- a-Al3O3N, reaction Al-O + NH3 → Al-NH2 + H-O of one molecule with one Al-O bond, at one Al–O bond (1.98 Å) chosen for its low-lying transition state, where the attacked Al has 4 O and 1 N neighbors and the leaving O has 3 Al, at 89° and 138° to the bond: PBE0-D3(BJ) on r2SCAN+rVV10 geometries (remark: not checked against measurements; a learned potential made the glass; other bonds change too; the search is unsure in glasses with a metal) energy of the molecule beside the bond before it reacts (relative to the free gas and the empty glass) 0.24 eV
- amorphous SiOₓ with x = 1.5 (modelled as Si44O66), reaction Si-O + HCl → Si-Cl + H-O of one molecule with one Si-O bond, at one 1.63 Å bond picked as typical, with the attacked Si bonded to 4 O, and the leaving O to 2 Si at an angle of 156° to the bond: r2SCAN on r2SCAN+rVV10 geometries (remark: not checked against measurements; the glass is a bond-switching model) energy of the molecule beside the bond before it reacts (relative to the free gas and the empty glass) 0.15 eV
- organosilicate glass (SiCOH) with one methyl group to three Si (modelled as Si30C10O55H30), reaction Si-CH3 + HBr → Si-Br + CH4 of one molecule with one Si-CH3 bond, at one 1.83 Å bond picked as typical, with the attacked Si bonded to 3 O and 1 C, and the leaving C to 3 H and 1 Si at angles of 109°, 111° and 112° to the bond: PBE0-D3(BJ) on r2SCAN+rVV10 geometries (remark: not checked against measurements; the glass is a bond-switching model) energy of the molecule beside the bond before it reacts (relative to the free gas and the empty glass) -0.22 eV
- a-Y2Si2O7, reaction Y-O + NH3 → Y-NH2 + H-O of one molecule with one Y-O bond, d(Y–O) = 2.26 Å, site selected for a low-lying TS and product, Y attacked (8 O neighbours), O leaving (1 Si + 2 Y, at 98° and 141° to the bond): PBE0-D3(BJ) on r2SCAN+rVV10 geometries (remark: not checked against measurements; a learned potential made the glass; other bonds change too; the search is unsure in glasses with a metal) energy of the molecule beside the bond before it reacts (relative to the free gas and the empty glass) -0.80 eV